Simulation summary

Li5Au5Ge2 (R-3m)
functional: r2SCAN meta-GGA
mean Bader basin volume V$_{Bader}$ of Li: 3.6 Å³
mean Bader basin volume V$_{Bader}$ of Au: 29.0 Å³
mean Bader basin volume V$_{Bader}$ of Ge: 17.8 Å³

Ru$_{4}$Sc$_{5}$Y (P4/mmm), ruthenium-99 Mössbauer spectra
functional: r2SCAN meta-GGA
mean IS (vs. metallic Ru): -0.10 mm/s

Ga$_{2}$ZnPt (Cmcm)
functional: r2SCAN meta-GGA
shortest Pt–Zn distance: 2.56 Å
Ga–Ga nearest-neighbor distance: 2.57 Å

Cs2Cu2VTe4 (C222)
functional: r2SCAN+rVV10
site-resolved magnetic moment (V): 1.43 Bohr magnetons
site-resolved magnetic moment (Te): -0.06 Bohr magnetons

GaNiMg$_{2}$Ba (P4/mmm)
functional: r2SCAN meta-GGA
Ga 4p electron count per atom (filled states): 3.1
centre of gravity of the occupied Ga 4p states with respect to the Fermi energy: -2.15 eV

YSiBO$_{5}$ (P3$_{1}$)
functional: r2SCAN meta-GGA
shortest B–O distance: 1.44 Å
shortest Si–O distance: 1.60 Å
shortest Y–O distance: 2.28 Å

Au$_{8}$Pd$_{2}$Sc (C2/m)
functional: r2SCAN meta-GGA
real part of the dielectric function at 633 nm: -5.3
imaginary part of the dielectric constant at a wavelength of 633 nm: 20

CuAu6Al (Cmmm)
functional: r2SCAN meta-GGA
N(E$_{F}$) with SOC: 0.27 per eV per atom

AlSrH$_{5}$ (Pbcm)
functional: r2SCAN + SOC
r2SCAN band gap with spin-orbit coupling: 3.40 eV

Ca2Ni3RhSb4 (P-4m2)
functional: r2SCAN meta-GGA
Fermi-level density of states: 0.63 per eV per atom

LuPa2O6 (Immm)
functional: r2SCAN meta-GGA
Lu 5d electron count per atom (filled states): 1.1
centre of gravity of the occupied Lu 5d states with respect to the Fermi energy: -6.28 eV
Lu 4f electron count per atom (filled states): 14
centre of gravity of the occupied Lu 4f states with respect to the Fermi energy: -5.48 eV
Pa 6d electron count per atom (filled states): 1.4
centre of gravity of the occupied Pa 6d states with respect to the Fermi energy: -6.87 eV

Au$_{3}$AgLa$_{4}$ (Pm)
functional: r2SCAN meta-GGA
C$_{11}$: 89.2 GPa
C$_{12}$: 60.2 GPa
C$_{13}$: 59.3 GPa
C$_{22}$: 94.9 GPa
C$_{23}$: 49.8 GPa
C$_{33}$: 79.6 GPa

ZrMn4Si2 (P42/mnm)
functional: r2SCAN meta-GGA
modulus of the manganese nuclear quadrupole coupling e²Qq/h: 23.0 MHz
highest Mn NQR frequency: 6.83 MHz
EFG tensor eigenvalue V$_{zz}$ for Si: 1.84 ×10²¹ V/m²
silicon electric field gradient (EFG) asymmetry parameter: 0.71

LaMnZr2N4 (Cmcm)
functional: r2SCAN meta-GGA
EFG tensor eigenvalue V$_{zz}$ for La: -9.56 ×10²¹ V/m²
lanthanum electric field gradient (EFG) asymmetry parameter: 0.64
modulus of the lanthanum nuclear quadrupole coupling e²Qq/h: 47.6 MHz
highest La NQR frequency: 9.76 MHz
EFG tensor eigenvalue V$_{zz}$ for Mn: -1.56 ×10²¹ V/m²
manganese electric field gradient (EFG) asymmetry parameter: 0.38

NbRb$_{2}$OCl$_{5}$ (I4mm)
functional: r2SCAN+rVV10
shortest Nb–O distance: 1.72 Å
shortest Nb–Cl distance: 2.42 Å
shortest Rb–Cl distance: 3.44 Å

Al$_{3}$CuK$_{2}$F$_{12}$ (R$\bar{3}$m)
functional: r2SCAN meta-GGA
mean Bader basin volume V$_{Bader}$ of K: 22.0 Å³
mean Bader basin volume V$_{Bader}$ of Cu: 12.9 Å³
mean Bader basin volume V$_{Bader}$ of Al: 3.0 Å³
mean Bader basin volume V$_{Bader}$ of F: 14.2 Å³